crystal  case  theory  remark  energy of co-adsorption of both molecules prior to reaction (exothermic negative) [eV]  ΔE_rxn with reactants and products at infinite separation [eV]  reaction energy ΔEr (free reactants to adsorbed products, desorption excluded) [eV]  energy required to desorb both gaseous products [eV]
a-SiO2 slab carrying 1.4 free OH per nm² of surface  etch step (*O)3Si(OH) + HF(g) + H2O(g) → (*O)3SiF + H2O(g) + H2O(g) (HF replacing OH, with H2O as the proton's relay), initial d(Si-O) = 1.62, 1.63, 1.65, 1.66 Å at the reacting Si, 1.62 Å bond broken, cell area 1.45 nm²  HSE06-D3(BJ)//r2SCAN+rVV10 with a CCSD(T) cluster correction  not checked against measurements; one patch of a glass that a learned potential made; one site of one small amorphous model; the surface is metastable, as it has a lower form  -1.15  -0.39  -1.05  0.66